Calculated properties

Crystal; Space group; Case; Theory; Remark; Result; lab value
TiAl (101)/Zr-ended CaZrO3 (010); -; -; r2SCAN+rVV10; this method failed a lab check: a work of adhesion's change between two substrates; "work of interfacial separation per unit area 1.72 J/m2; work of adhesion (limited to the metal's work of cohesion) 1.72 J/m2; contact angle θ 99.3 deg"; -
cubic RuAl (100) with an orthorhombic CrB (010) overlayer, fit 2; -; -; r2SCAN+rVV10; -; "interface separation energy 7.60 J/m2; shortest film–substrate distance 2.23 Å; work function difference (CrB minus RuAl) -0.190 eV"; -
C14 Laves phase CrBe2; -; -; GGA-PBEsol; -; enthalpy of formation -0.21 eV per atom; -
interface of In0.5Al0.1875Ga0.3125As with In0.875Al0.125P, (001) orientation, at the in-plane lattice constant of InP; -; -; HSE06 + spin-orbit coupling; -; "CBO (In0.875Al0.125P − In0.5Al0.1875Ga0.3125As) 0.278 eV; VBO (In0.5Al0.1875Ga0.3125As − In0.875Al0.125P) 0.364 eV; calculated band gap Eg of In0.5Al0.1875Ga0.3125As 0.931 eV; calculated band gap Eg of In0.875Al0.125P 1.57 eV"; -
YBiHf2O8; #1; -; DD-r2SCANH with spin-orbit coupling; -; calculated VBM–CBM gap 3.66 eV; -
fcc Au (111)/cubic ZnS (111)A interface; -; -; r2SCAN+rVV10 with HSE06 band edges; this method failed a lab check: a barrier's change between two metals on one substrate; "electron Schottky barrier 1.95 eV; hole Schottky barrier 1.45 eV"; Au on ZnS: Schottky barrier for electrons 2 eV (300 K)
trigonal MgCl2 (0001) with a cubic SrCl2 (111) overlayer; -; -; r2SCAN+rVV10; -; "interface separation energy 0.133 J/m2; shortest film–substrate distance 3.37 Å; dipole-induced potential shift at the interface -0.0345 eV"; -
Na3CuTa4O12; #137; (100) face; r²SCAN; -; surface energy σ 1.12 J/m2; -
cubic KMgF3 (110)/cubic SrF2 (110) junction, fit 2; -; -; r2SCAN+rVV10 with HSE06 band edges; -; "VBO (KMgF3 − SrF2) -0.202 eV; CBO (KMgF3 − SrF2) 0.525 eV"; -
monolayer GaS on TaN(100); -; -; r2SCAN+rVV10; the sheet didn't stay whole; "work of separation without relaxation 2.03 J/m2; height of the monolayer above the substrate surface 2.55 Å; contact work function 3.10 eV; vacuum level with the sheet relative to that without it 1.18 eV"; -
interface of Ge with MgS, (110) orientation, at the in-plane lattice constant of Ge; -; -; HSE06 + spin-orbit coupling; -; "VBO (Ge − MgS) 3.32 eV; calculated band gap Eg of Ge 0.716 eV; calculated band gap Eg of MgS 4.53 eV"; -
cubic SiGe (110) with a β-W (110) overlayer; -; -; r2SCAN+rVV10; this method failed a lab check: work of separation; interface separation energy 4.20 J/m2; -
TiO2 (101) (P42/mnm) with an orthorhombic Mo2C (010) overlayer; -; -; r2SCAN+rVV10; -; "shortest film–substrate distance 2.07 Å; dipole-induced potential shift at the interface -0.679 eV"; -
tetragonal Nb5Se4 (100)/hexagonal AlN (11-20) interface; -; -; r2SCAN+rVV10 with HSE06 band edges; this method failed a lab check: a barrier's change between two metals on one substrate; "electron Schottky barrier 2.84 eV; hole Schottky barrier 2.80 eV"; -
Fm-3m Ni(100) on Fm-3m BaTe(100); -; -; r2SCAN+rVV10 with HSE06 band edges; this method failed a lab check: a barrier's change between two metals on one substrate; "electron Schottky barrier 0.233 eV; hole Schottky barrier 1.81 eV"; -
K contact on BAs (001); -; -; r2SCAN with HSE06 band edges; "this method failed a lab check: a barrier's change between two contacts on one III–V crystal; this method failed a lab check: a barrier's change between two nitrides or other such compounds on Si or Ge"; "electron Schottky barrier 1.70 eV; hole Schottky barrier 0.0599 eV"; -
V2NiBe2Si; #63; -; r²SCAN; -; enthalpy of formation -0.48 eV per atom; -
rhombohedral KLuS2 (10-11) with a rhombohedral NaInS2 (10-14) overlayer; -; -; r2SCAN+rVV10; -; "interface separation energy 0.359 J/m2; shortest film–substrate distance 2.59 Å; dipole-induced potential shift at the interface 0.717 eV"; -
HfTi3Fe4Sb4; #121; -; r²SCAN; -; net magnetic moment μ 0.33 Bohr magnetons per atom; -
IrGe on InP(110); -; -; r²SCAN; -; energy per unit interface area 0.826 J/m2; -
Cu contact on InP (110); -; -; r2SCAN with HSE06 band edges; "this method failed a lab check: a barrier's change between two contacts on one III–V crystal; this method failed a lab check: a barrier's change between two nitrides or other such compounds on Si or Ge"; "electron Schottky barrier 0.262 eV; hole Schottky barrier 1.07 eV"; "Cu on InP: Schottky barrier for electrons 0.42 eV (300 K, n-type; average where reported values spread), Schottky barrier for holes 0.85 eV ((110) face, 300 K, p-type, chemically etched surface, I-V)"
fluorite ThO2 (111) with a fcc Cu (111) overlayer; -; -; r2SCAN+rVV10; -; "shortest film–substrate distance 2.14 Å; dipole-induced potential shift at the interface 1.53 eV"; -
interface of In0.5625Ga0.4375As with Al0.625Ga0.375As0.4375Sb0.5625, (001) orientation, at the in-plane lattice constant of In0.375Al0.625As; -; -; HSE06 + spin-orbit coupling; -; "CBO (Al0.625Ga0.375As0.4375Sb0.5625 − In0.5625Ga0.4375As) 0.965 eV; VBO (In0.5625Ga0.4375As − Al0.625Ga0.375As0.4375Sb0.5625) -0.215 eV; calculated band gap Eg of In0.5625Ga0.4375As 0.625 eV; calculated band gap Eg of Al0.625Ga0.375As0.4375Sb0.5625 1.38 eV"; -
rutile IrO2 (100)/cubic La2O3 (110) interface; -; -; r2SCAN+rVV10 with HSE06 band edges; this method failed a lab check: a barrier's change between two metals on one substrate; "electron Schottky barrier 2.77 eV; hole Schottky barrier 2.14 eV"; -